Computed values

Li5Ca9(BO3)7F2 in P1 was studied in HSE06 hybrid DFT, where its computed VBM–CBM gap equals 6.02 eV. Cs2O6UZr in Fm-3m was studied in DFT-LDA, where its density ρ equals 7.58 g cm⁻³. Within r2SCAN+rVV10, Mg2SiTe4 in I-4 is found to have a magnetic moment of 0.00 μ_B/atom. layered LiO2Rh (temperature: 300) was studied in Boltzmann equation in r2SCAN, where its average κL (r2SCAN, 300 K) equals 6.3 W m⁻¹ K⁻¹, its worst-direction phonon thermal conductivity kph at 300 K (Boltzmann transport, r2SCAN) equals 2.76 W m⁻¹ K⁻¹, its κL,max/κL,min at 300 K (r2SCAN, BTE) equals 2.92, its mean relative phonon linewidth at 300 K (BTE, r2SCAN) equals 6.3 % and its off-diagonal fraction κOD/κL at 300 K (BTE, r2SCAN) equals 5 %.